Calculated properties

BaBr2Cl2Cs2 (space group I4/mmm, tetragonal); mBEEF; volume: 47.1 Å³/atom
CuK4RbSb2 (space group R-3m, rhombohedral); vdW-DF3-opt1; volume: 34.6 Å³/atom
CaZnAl (space group P-62m); GGA-PBEsol; volume: 20.6 Å³/atom
Al2CuRh (space group P4/mmm, tetragonal); LDA; volume: 12.8 Å³/atom
Ag5Pt (space group Cmmm, orthorhombic); EAM (force field); volume: 16.3 Å³/atom
AsCu2PSi2Zr2 (space group P4mm, tetragonal); r2SCAN-L; volume: 15.8 Å³/atom
CrF6Y (space group R-3, rhombohedral), -4.5% (0001) biaxial strain; r2SCAN+rVV10; volume: 15.1 Å³/atom
Pb3SSe2 (space group C2/c); PET-OMAD-S (machine-learned potential); volume: 27.5 Å³/atom
Ga3Mg2Ru (space group R-3m, rhombohedral), -2% (0001) biaxial strain; HSE06; volume: 16.0 Å³/atom
diniobium carbide (space group P-3m1, trigonal), +1.6% (10-10) biaxial strain; HSE06; volume: 14.2 Å³/atom
SrCu2O2 (space group I41/amd), -2% uniaxial strain along [001]; rigid-ion Morse (force field) (remark: doubtful: it relaxed to a cell whose proportions differ from the given one's by over 8%); volume: 13.6 Å³/atom
In2Se4Sn (space group C2/m, monoclinic); BLYP; volume: 31.1 Å³/atom